BEEF-vdW run on Co1 Ir2 Ru2 in R3m, rhombohedral finished: computed band-gap energy = 0.0 eV
DFT (PBEsol) run on Cd1 Cu4 Hg1 Sn2 Te8 in Amm2, orthorhombic, at 4 GPa finished: computed band-gap energy = 0.0 eV
hybrid DFT (HSE06) run on Lu1 N2 O1 Ta1 in P21/c, monoclinic finished: computed band-gap energy = 3.1 eV
TM run on Cd2 Cs1 Na2 O4 Rb1 in C2, monoclinic, -1.2% biaxial strain in the (001) plane finished: computed band-gap energy = 1.3 eV
LAK run on Cu1 Zr3 in Pm-3m, cubic finished: computed band-gap energy = 0.0 eV
hybrid DFT (HSE06) run on O49 Zr27 in P3m1, trigonal, +1.6% biaxial strain in the (11-20) plane, other dimensions held (remark: doubtful: the cells may differ in a second way, such as a distortion that only some of them made, so their differences needn't come from the stated change) finished: computed band-gap energy = 0.0 eV
HSE03 run on Au2 Mg3 Pt1 in P4/mmm, tetragonal finished: computed band-gap energy = 0.0 eV
HSE06@PBE run on Mg2Cd3ZnS6 in P2/m, -2% uniaxial strain along [001] finished: computed band-gap energy = 1.1 eV
hybrid DFT (HSE06) run on N1 Ti1 in P-6m2, hexagonal finished: computed band-gap energy = 0.0 eV [observed: N1 Ti1 (rock-salt (B1), Fm-3m): band gap = 0 eV (a metal, no gap)]
hybrid DFT (HSE06) run on Co2NiSn in P4/mmm (remark: doubtful: it relaxed to a cell whose proportions differ from the given one's by over 8%) finished: computed band-gap energy = 0.0 eV
DFT-LDA run on C3H5N9 in P-1, triclinic, +3% biaxial strain in the (001) plane finished: computed band-gap energy = 3.3 eV
hybrid DFT (HSE06) run on InAlPSb in Pmc21 finished: computed band-gap energy = 1.1 eV
HISS run on Fe1 Si2 in P6/mmm, hexagonal finished: computed band-gap energy = 0.0 eV [observed: Fe1 Si2 (orthorhombic β, Cmce): band gap = 0.85 eV (298 K, direct)]
DD-r2SCANH run on C28H16N2 in C2/c, monoclinic, +3.6% shear strain between [010] and [001] (remark: doubtful: the k-mesh, or the interpolation on it, may be too coarse) finished: computed band-gap energy = 2.7 eV
GW (G0W0@r2SCAN) run on Cr1 Cs2 F6 Na1 in Fm-3m, cubic finished: computed band-gap energy = 7.0 eV
vdW-DF run on Sc2NbVO8 in Amm2 finished: computed band-gap energy = 3.2 eV